Calculated properties

AgLa2Ni2 (space group Cmmm), (010) slab, non-spin-polarized | r2SCAN+rVV10 | work function: 3.60 eV
Zr4GaN2 (space group P63/mmc), (10-11) surface | DFT-r2SCAN | work function: 3.59 eV
Pd2PrSi2 (space group I4/mmm), (112) slab | DFT-r2SCAN | work function: 4.05 eV
AlIr2O6 (space group P4_2/mnm), (103) slab | DFT-r2SCAN | work function: 5.94 eV
Hf2Ta2C3 (space group C2/m), (31-1) surface | DFT-r2SCAN | work function: 3.80 eV
Al3TaZr4 (space group I4/mcm), (112) slab | DFT-PBEsol | work function: 4.05 eV
TaSn2 (space group Fddd), (001) surface | DFT (LDA) | work function: 4.47 eV
AlTiZr (space group P6_3/mmc), (11-20) slab | DFT-r2SCAN | work function: 4.32 eV
SrNi2As2 (space group I4/mmm), (105) surface, no spin | r2SCAN+rVV10 | work function: 3.21 eV
Chevrel-phase AgMo6S8, (10-11) slab | DFT-r2SCAN | work function: 5.10 eV
Al2ScSi (space group P4/mmm), (113) slab | DFT-r2SCAN | work function: 3.84 eV
Lu2Pt (space group Pnma), (011) slab | DFT-r2SCAN | work function: 2.99 eV
Sc3CuSi2 (space group Pnma), (013) surface | DFT-r2SCAN | work function: 4.00 eV
Ge2Ni (space group Cmce), (101) slab, non-spin-polarized | RPBE | work function: 4.44 eV
Cu3Pd4 (space group C2/m), (111) slab | DFT-r2SCAN | work function: 4.97 eV
famatinite Cu3SbS4 (space group I-42m), (102) surface | r2SCAN+rVV10 | work function: 5.41 eV
Ni3Ta2 (space group I4/mmm), (112) slab | DFT-r2SCAN | work function: 3.95 eV
MoN (space group P63/mmc), (10-11) surface | DFT-r2SCAN | work function: 4.55 eV [expt.: MoN (phase not stated): work function 5.33 eV (capacitor top electrode material)]
Sc2Mn3Ir (space group C2/m), (201) surface | DFT-r2SCAN | work function: 3.88 eV
OScTi (space group P4/nmm), (110) slab | DFT-r2SCAN | work function: 2.94 eV
Ag2Pd5Sb (space group I4/mmm), (114) slab | DFT-r2SCAN | work function: 4.77 eV
CoScZr2 (space group Pnma), (012) slab, non-spin-polarized | DFT-r2SCAN | work function: 3.55 eV
GaHf2In4 (space group P4/mbm), (210) slab | DFT-r2SCAN | work function: 4.18 eV
Co3Si (space group P6_3/mmc), (30-31) slab | DFT-r2SCAN | work function: 4.62 eV